Computed values

According to r2SCAN, AuCu3-type LaTl3 has an interband part of Im ε(ω) at a photon energy of 0.5 eV of 96, an interband part of Im ε(ω) at a photon energy of 0.75 eV of 50, an interband part of Im ε(ω) at a photon energy of 1 eV of 41, an interband part of Im ε(ω) at a photon energy of 1.25 eV of 33, an interband part of Im ε(ω) at a photon energy of 1.5 eV of 27 and an interband part of Im ε(ω) at a photon energy of 2 eV of 14. According to r2SCAN, Nb2FeCo9 in P4/mmm has an interband part of Im ε(ω) at a photon energy of 0.5 eV of 50, an interband part of Im ε(ω) at a photon energy of 0.75 eV of 54, an interband part of Im ε(ω) at a photon energy of 1 eV of 50, an interband part of Im ε(ω) at a photon energy of 1.25 eV of 52, an interband part of Im ε(ω) at a photon energy of 1.5 eV of 46 and an interband part of Im ε(ω) at a photon energy of 2 eV of 41. According to r2SCAN, La2Zn3Si6 in Cmcm has an interband part of Im ε(ω) at a photon energy of 0.5 eV of 21, an interband part of Im ε(ω) at a photon energy of 0.75 eV of 17, an interband part of Im ε(ω) at a photon energy of 1 eV of 17, an interband part of Im ε(ω) at a photon energy of 1.25 eV of 17, an interband part of Im ε(ω) at a photon energy of 1.5 eV of 22 and an interband part of Im ε(ω) at a photon energy of 2 eV of 26. According to r2SCAN, CaPt5B2 in Immm has an interband part of Im ε(ω) at a photon energy of 0.5 eV of 29, an interband part of Im ε(ω) at a photon energy of 0.75 eV of 29, an interband part of Im ε(ω) at a photon energy of 1 eV of 23, an interband part of Im ε(ω) at a photon energy of 1.25 eV of 23, an interband part of Im ε(ω) at a photon energy of 1.5 eV of 26 and an interband part of Im ε(ω) at a photon energy of 2 eV of 27. According to r2SCAN, YMgGa2 in P4/mmm has an interband part of Im ε(ω) at a photon energy of 3 eV of 11 and an interband part of Im ε(ω) at a photon energy of 5 eV of 8.0. At the r2SCAN level, LaRuZn2 in Pnma shows an interband part of Im ε(ω) at a photon energy of 3 eV of 16 and an interband part of Im ε(ω) at a photon energy of 5 eV of 7.4. According to r2SCAN, Sc2CuSn6 in Cmmm has an interband part of Im ε(ω) at a photon energy of 3 eV of 16 and an interband part of Im ε(ω) at a photon energy of 5 eV of 8.0. According to r2SCAN, AgPd5Se8 in F-43m has an interband part of Im ε(ω) at a photon energy of 3 eV of 10 and an interband part of Im ε(ω) at a photon energy of 5 eV of 3.9. At the r2SCAN level, PdAu5Bi4 in I4 shows an interband part of Im ε(ω) at a photon energy of 3 eV of 12 and an interband part of Im ε(ω) at a photon energy of 5 eV of 5.4. According to r2SCAN, TaNb6Pd in I4/mmm has an interband part of Im ε(ω) at a photon energy of 3 eV of 13 and an interband part of Im ε(ω) at a photon energy of 5 eV of 15. According to r2SCAN, V2Zn3 in I4/mmm has an interband part of Im ε(ω) at a photon energy of 3 eV of 21 and an interband part of Im ε(ω) at a photon energy of 5 eV of 7.4. According to r2SCAN, Ba2Cu5Al5 in Amm2 has an interband part of Im ε(ω) at a photon energy of 3 eV of 13 and an interband part of Im ε(ω) at a photon energy of 5 eV of 5.5. According to r2SCAN, Mg2Ni7Al12 in P-6 has an interband part of Im ε(ω) at a photon energy of 3 eV of 18 and an interband part of Im ε(ω) at a photon energy of 5 eV of 9.3. According to r2SCAN+rVV10, Na2CaZnBi2 in Pmc21 has an interband part of Im ε(ω) at a photon energy of 3 eV of 18 and an interband part of Im ε(ω) at a photon energy of 5 eV of 5.6. At the r2SCAN level, Na2Hf2ZrS6 in C2/m shows an interband part of Im ε(ω) at a photon energy of 0.5 eV of 0.54, an interband part of Im ε(ω) at a photon energy of 0.75 eV of 0.15, an interband part of Im ε(ω) at a photon energy of 1 eV of 0.05, an interband part of Im ε(ω) at a photon energy of 1.25 eV of 0.05, an interband part of Im ε(ω) at a photon energy of 1.5 eV of 0.17 and an interband part of Im ε(ω) at a photon energy of 2 eV of 0.21. At the r2SCAN level, Hf3Ru2Au in P4/mmm shows an interband part of Im ε(ω) at a photon energy of 0.5 eV of 40, an interband part of Im ε(ω) at a photon energy of 0.75 eV of 29, an interband part of Im ε(ω) at a photon energy of 1 eV of 41, an interband part of Im ε(ω) at a photon energy of 1.25 eV of 30, an interband part of Im ε(ω) at a photon energy of 1.5 eV of 23 and an interband part of Im ε(ω) at a photon energy of 2 eV of 16. At the r2SCAN level, Y2Pt4AuGe3 in P-4m2 shows an interband part of Im ε(ω) at a photon energy of 0.5 eV of 90, an interband part of Im ε(ω) at a photon energy of 0.75 eV of 47, an interband part of Im ε(ω) at a photon energy of 1 eV of 26, an interband part of Im ε(ω) at a photon energy of 1.25 eV of 20, an interband part of Im ε(ω) at a photon energy of 1.5 eV of 19 and an interband part of Im ε(ω) at a photon energy of 2 eV of 9.7. At the r2SCAN level, In3Ga3Sn8 in Immm shows an interband part of Im ε(ω) at a photon energy of 0.5 eV of 200, an interband part of Im ε(ω) at a photon energy of 0.75 eV of 129, an interband part of Im ε(ω) at a photon energy of 1 eV of 89, an interband part of Im ε(ω) at a photon energy of 1.25 eV of 63, an interband part of Im ε(ω) at a photon energy of 1.5 eV of 45 and an interband part of Im ε(ω) at a photon energy of 2 eV of 25. At the r2SCAN level, D022-MgAl3 in I4/mmm shows an interband part of Im ε(ω) at a photon energy of 0.5 eV of 65, an interband part of Im ε(ω) at a photon energy of 0.75 eV of 79, an interband part of Im ε(ω) at a photon energy of 1 eV of 76, an interband part of Im ε(ω) at a photon energy of 1.25 eV of 37, an interband part of Im ε(ω) at a photon energy of 1.5 eV of 27 and an interband part of Im ε(ω) at a photon energy of 2 eV of 37. According to r2SCAN, Ti5TaC3 in C2/m has an interband part of Im ε(ω) at a photon energy of 0.5 eV of 23, an interband part of Im ε(ω) at a photon energy of 0.75 eV of 21, an interband part of Im ε(ω) at a photon energy of 1 eV of 22, an interband part of Im ε(ω) at a photon energy of 1.25 eV of 21, an interband part of Im ε(ω) at a photon energy of 1.5 eV of 18 and an interband part of Im ε(ω) at a photon energy of 2 eV of 15. At the r2SCAN level, Cu2Ag2Zn3 in C2/m shows an interband part of Im ε(ω) at a photon energy of 0.5 eV of 47, an interband part of Im ε(ω) at a photon energy of 0.75 eV of 31, an interband part of Im ε(ω) at a photon energy of 1 eV of 16, an interband part of Im ε(ω) at a photon energy of 1.25 eV of 8.6, an interband part of Im ε(ω) at a photon energy of 1.5 eV of 5.5 and an interband part of Im ε(ω) at a photon energy of 2 eV of 4.9. According to r2SCAN, TaPt5 in Cmmm has an interband part of Im ε(ω) at a photon energy of 0.5 eV of 78, an interband part of Im ε(ω) at a photon energy of 0.75 eV of 35, an interband part of Im ε(ω) at a photon energy of 1 eV of 27, an interband part of Im ε(ω) at a photon energy of 1.25 eV of 29, an interband part of Im ε(ω) at a photon energy of 1.5 eV of 33 and an interband part of Im ε(ω) at a photon energy of 2 eV of 38. According to r2SCAN, Ca2Au4AlSi3 in P-4m2 has an interband part of Im ε(ω) at a photon energy of 3 eV of 11 and an interband part of Im ε(ω) at a photon energy of 5 eV of 6.1. According to r2SCAN, BaLaAg2 in P4/mmm has an interband part of Im ε(ω) at a photon energy of 3 eV of 6.9 and an interband part of Im ε(ω) at a photon energy of 5 eV of 4.9.